First-principles data

compound  symmetry  expt.  functional  bulk resistivity at room temperature [μΩ·cm]
Ta2Te3  C2/m  -  r²SCAN  220
4H-Ag  P63/mmc  Ag (Fm-3m): resistivity 1.63 μΩ cm (bulk)  r²SCAN  2
Au2 Y3  P4/mbm  -  PBEsol + spin-orbit coupling  230
Ca2Au6Ge3  P-62m  -  PBEsol + spin-orbit coupling  56